Simulation summary

Task: estimate the DFT-r2SCAN result for MgNi₂Ga (space group Fm3̄m, No. 225).
Answer: plasma frequency 6.67 eV, rms Fermi velocity 6.17 ×10⁵ m/s and resistivity times mean free path 7.10 ×10⁻¹⁶ Ω m²

Task: estimate the DFT-r2SCAN result for MgRuRhSi (space group F4̄3m, No. 216).
Answer: plasma frequency 6.33 eV, rms Fermi velocity 8.85 ×10⁵ m/s and resistivity times mean free path 10.9 ×10⁻¹⁶ Ω m²